Q: What does MS-PBEl give for the lanthanum copper antimonide LaCuSb (space group I4$_1$md, No. 109)?
A: The formation energy from the elements is -0.85 eV/atom.

Q: What does PET-OMat-S (machine-learned potential) give for C$_2$V$_3$Mo (space group P-3m1, No. 164)?
A: The formation energy from the elements is -0.43 eV/atom.